Calculations on ZrTi3N4 in Pm-3m with phonons alone in r2SCAN, at 300 K yield a mean free path of electrons at 300 K in r2SCAN, with any correction for spin-orbit coupling of 2.9 nm and a phonon-limited resistivity at 300 K of 22.44 μΩ cm.
Measurements on Ca3Ga2N4 (C2/c) find a density of 4.211 g/cm³ (α, monoclinic, X-ray density). With r²SCAN, we obtain for Ca3Ga2N4 in C2/c a density of 4.27 g/cm³, an energy above competing phases of -36 meV/atom and a cohesive energy of 4.39 eV/atom.
With r²SCAN, we obtain for the (0001) surface of NiTiF6 in R-3 a surface energy of 0.46 J/m².
Calculations on La3Al2 in Immm with r²SCAN yield a shear modulus of 27 GPa and a Young's modulus of 67 GPa.